{"formula": "La3Ta2N6", "sg": "I4/mmm", "xc": "GGA-PBE", "ΔEf [eV per atom]": -1.4}
{"formula": "NbO2I", "sg": "Pnma", "xc": "r²SCAN", "ΔEf [eV per atom]": -2.2}
{"formula": "KNa2TlBr4", "sg": "R-3m", "xc": "r2SCAN+rVV10", "ΔEf [eV per atom]": -1.6}
{"formula": "U2BeB", "sg": "Cm", "xc": "GGA-PBE", "ΔEf [eV per atom]": 0.0}
{"formula": "Tl2PtS2", "sg": "Pbam", "xc": "r²SCAN", "ΔEf [eV per atom]": -0.5}
{"formula": "CrMoH2Cl4", "sg": "P4/m", "xc": "r2SCAN+U", "ΔEf [eV per atom]": -0.7}
{"formula": "rhombohedral perovskite CsGeBr3", "xc": "r²SCAN", "ΔEf [eV per atom]": -1.2}
{"formula": "CaNiTi2O6", "sg": "R3", "xc": "r2SCAN+U", "ΔEf [eV per atom]": -2.9}
{"formula": "RhTeI", "sg": "P21/m", "xc": "r2SCAN+D4", "ΔEf [eV per atom]": -0.4}
{"formula": "La2CoRuO6", "sg": "R-3", "xc": "r2SCAN+U", "ΔEf [eV per atom]": -2.6}
{"formula": "Sr2La2NiAlO8", "sg": "Cmmm", "xc": "r2SCAN+U", "ΔEf [eV per atom]": -3.1}
{"formula": "LiCoGaH5", "sg": "P4/nmm", "xc": "r²SCAN", "ΔEf [eV per atom]": -0.1}